crystal & symmetry & case & theory & median free path (heat carriers) [nm] & median speed (heat carriers) [km/s] & median lifetime (heat carriers) [ps] \\
\hline
CaSnN2 & R-3m & T = 300 K & DFT-r2SCAN & 37 & 3.8 & 9.7 \\